{"formula": "α-cristobalite SiO2(101) surface with 4.9 single silanol groups/nm²", "case": "reaction O-H* + Al2Me6 → O-Al2Me5* + CH4 (first ligand exchange), slab area 1.63 nm² per cell", "xc": "r²SCAN+rVV10", "change in the cell's outward dipole (after the step, with any gaseous product gone, from the surface before the step) [e Å]": 0.08}
{"formula": "Si(100)-(2×1), with one Cl on each dimer atom", "case": "etch step (*Si)2(*SiCl)SiCl + HCl(g) → (*Si)2SiCl2 + *SiHCl (HCl breaking the Si-Si dimer bond; doped with As; As in place of a subsurface Si, two bonds from the site), 1.18 nm² cell", "xc": "r²SCAN+rVV10", "remark": "a state is metallic, and so sensitive to the k-mesh", "change in the cell's outward dipole (at the transition state, from the surface before the step) [e Å]": -0.16, "Hirshfeld charge of the reacting Cl atom (at the transition state) [e]": -0.20, "Hirshfeld charge of the reacting H atom (at the transition state) [e]": -0.04}